crystal, symmetry, functional, remark, ΔE_mix vs. C2 SnGe4O9 and C2 SnSi4O9 [meV/atom]
SnSiGe3O9, C2, GGA-PBEsol, doubtful: the cell and its end members may not have kept one structure, 23.52